A (010)-oriented surface of GeSiN2O in Cm (6.0 Å film) was studied in PBE+D3, where its electron affinity (EA) equals 4.8 eV.
The (010) surface of ScCu3In2O6 in C2/m (9.8 Å film) was studied in r2SCAN+rVV10, where its electron affinity (EA) equals 3.5 eV.
Within LDA, a two-dimensional (2D) nanosheet of InSbSeSTe (remark: doubtful) is found to have an electron affinity (EA) of 5.3 eV.
A (010)-oriented surface of anticotunnite Na2S (10.8 Å film) was studied in r²SCAN, where its electron affinity (EA) equals 1.9 eV.